| compound | space group | case | theory | remark | formation enthalpy [eV] |
|---|---|---|---|---|---|
| CrAg$_{8}$ | I4/mmm | neutral $\mathrm{V_{Ag}}$ (next to 11 Ag and 1 Cr), 27-atom supercell, Cr-rich conditions | r²SCAN | - | 0.90 |
| Au$_{4}$Ag$_{3}$Al | P4/mmm | neutral $\mathrm{V_{Al}}$, 32-atom cell, chemical potentials of the pure elements | r2SCAN+D4 | - | 0.47 |
| Ga8TeSe5S2 | Pm | neutral S vacancy (site 2 of 2), 32-atom cell, from the pure elements | optB88-vdW | doubtful: it includes the strain energy of another functional's geometry | 3.00 |
| VCr$_{2}$Mn$_{3}$ | P4/mmm | neutral $\mathrm{Vac_{Mn}}$ (next to 4 Cr and 4 V), 24-atom cell, chemical potentials of the pure elements | PET-OMat-S (machine-learned potential) | - | 2.01 |
| Sn$_{2}$Si$_{5}$C$_{4}$Ge$_{3}$ | P1 | neutral $\mathrm{V_{C}}$ (site 4 of 4), 28-atom cell, chemical potentials of the pure elements | LDA | doubtful: it includes the strain energy of another functional's geometry | -0.53 |
| Sr$_{2}$MgS$_{3}$ | P$\bar{3}$m1 | neutral $\mathrm{V_{S}}$ (next to 3 Mg and 3 Sr), 24-atom cell, chemical potentials of the pure elements | r²SCAN | - | 5.09 |
| ScHf$_{2}$Al$_{9}$ | P4/mmm | neutral $\mathrm{Hf_{Al}}$ (site 3 of 4), 24-atom cell, chemical potentials of the pure elements | r²SCAN | - | 0.65 |
| LaAg$_{4}$Sn | F$\bar{4}$3m | neutral $\mathrm{V_{Sn}}$, 24-atom cell, chemical potentials of the pure elements | r²SCAN | - | 0.26 |
| La$_{4}$Pt$_{3}$Au | Pmm2 | neutral $\mathrm{La_{i}}$, 32-atom cell, chemical potentials of the pure elements | HSE | doubtful: it includes the strain energy of another functional's geometry | 2.41 |
| InGa$_{3}$PAs$_{3}$ | R3m | neutral $\mathrm{P_{Ga}}$ (site 2 of 3), 32-atom cell, chemical potentials of the pure elements | GGA-PBEsol | - | 2.13 |
| TiSn4S2Se8 | P3m1 | neutral S vacancy (site 1 of 2), 45-atom cell, from the pure elements | SCAN+rVV10 | doubtful: it includes the strain energy of another functional's geometry | 1.59 |
| MgSc$_{2}$Zn | P4mm | neutral $\mathrm{V_{Mg}}$, 32-atom cell, chemical potentials of the pure elements | HSE | doubtful: it includes the strain energy of another functional's geometry | 1.79 |
| Sc$_{3}$S$_{4}$ | I4/mmm | neutral $\mathrm{V_{S}}$ (4-fold site), 35-atom supercell, Sc-rich conditions | GGA-PBEsol | - | 0.49 |
| Y$_{4}$BiTe$_{3}$ | Cmmm | neutral $\mathrm{V_{Bi}}$, 32-atom cell, chemical potentials of the pure elements | LDA | doubtful: it includes the strain energy of another functional's geometry | 3.72 |
| Ta$_{5}$Mo$_{3}$ | Pmm2 | neutral $\mathrm{V_{Mo}}$ (next to 4 Mo and 4 Ta), 32-atom supercell, Mo-rich conditions | SevenNet-l3i5 (machine-learned potential) | - | 2.73 |
| TiTa$_{3}$ | P4/mmm | neutral $\mathrm{V_{Ti}}$, 32-atom supercell, Ti-rich conditions | r2SCAN+SOC | doubtful: it includes the strain energy of another functional's geometry | 2.29 |
| YbRh$_{2}$ | Fd$\bar{3}$m | neutral $\mathrm{V_{Yb}}$, 24-atom supercell, Yb-rich conditions | r²SCAN | doubtful: it includes the strain energy of another functional's geometry | 4.29 |
| InBi$_{2}$Te$_{4}$ | R$\bar{3}$m | neutral $\mathrm{Bi_{i}}$, 28-atom cell, chemical potentials of the pure elements | rVV10 | - | 1.18 |
| PtNi$_{3}$ | Cmmm | neutral $\mathrm{Ni_{Pt}}$, 32-atom supercell, Ni-rich conditions | r2SCAN+rVV10 | doubtful: it includes the strain energy of another functional's geometry | 0.18 |
| MgCu$_{2}$ | P6$_{3}$/mmc | neutral $\mathrm{V_{Mg}}$, 36-atom supercell, Cu-rich conditions | r²SCAN | doubtful | 1.46 |
| NaTlCdTe$_{2}$ | C2/m | neutral $\mathrm{V_{Tl}}$, 30-atom cell, chemical potentials of the pure elements | r2SCAN+SOC | doubtful: it includes the strain energy of another functional's geometry | 1.15 |
| In$_{5}$Al$_{2}$P$_{4}$Sb$_{3}$ | Cm | neutral $\mathrm{V_{Sb}}$ (next to 4 In), 42-atom cell, chemical potentials of the pure elements | optB88-vdW | doubtful: it includes the strain energy of another functional's geometry | 0.56 |
| CuIrGeS$_{4}$ | Imma | neutral $\mathrm{V_{Cu}}$, 28-atom cell, chemical potentials of the pure elements | LDA | doubtful: it includes the strain energy of another functional's geometry | 1.03 |
| Hf$_{3}$Ru$_{2}$Ir | P4/mmm | neutral $\mathrm{Ru_{Ir}}$, 24-atom cell, chemical potentials of the pure elements | r2SCAN-L | doubtful: it includes the strain energy of another functional's geometry | 0.20 |
| TiIrCuAl | F$\bar{4}$3m | neutral $\mathrm{V_{Cu}}$, 32-atom cell, chemical potentials of the pure elements | PET-OMAD-S (machine-learned potential) | - | 0.38 |
| CaAgF3 | R3c | neutral Ca vacancy, 30-atom cell, from the pure elements | r²SCAN | - | 10.22 |
| CaZr$_{2}$Zn$_{6}$ | P6/mmm | neutral $\mathrm{V_{Zr}}$, 27-atom cell, chemical potentials of the pure elements | vdW-DF3-opt2 | doubtful: it includes the strain energy of another functional's geometry | 2.76 |
| SrAu$_{2}$Al$_{2}$ | P4/nmm | neutral $\mathrm{Al_{Au}}$ (5-fold site), 40-atom cell, chemical potentials of the pure elements | r2SCAN+SOC | doubtful: it includes the strain energy of another functional's geometry | 1.26 |
| HfRh6Ge3P | P-6m2 | neutral H interstitial, 33-atom cell, from the pure elements | rev-vdW-DF2 | doubtful: it includes the strain energy of another functional's geometry | 0.57 |
| Mo$_{3}$VTe$_{8}$ | P$\bar{6}$m2 | neutral $\mathrm{Vac_{Te}}$ (site 3 of 4), 36-atom cell, chemical potentials of the pure elements | r2SCAN+rVV10 | - | 2.07 |
| BaCoO$_{3}$ | R$\bar{3}$m | neutral $\mathrm{V_{Ba}}$ (19-fold site), 30-atom cell, chemical potentials of the pure elements | GGA-PBEsol | doubtful | 7.70 |
| CuInHf$_{2}$O$_{6}$ | R3 | neutral $\mathrm{Hf_{i}}$, 70-atom cell, chemical potentials of the pure elements | vdW-DF-cx | doubtful: it includes the strain energy of another functional's geometry | 0.14 |